Q: What does r2SCAN, from the optical spectrum give for Ni₁₅Zn₄As [P4/mmm]?
A: The plasma energy of the free electrons is 3.60 eV.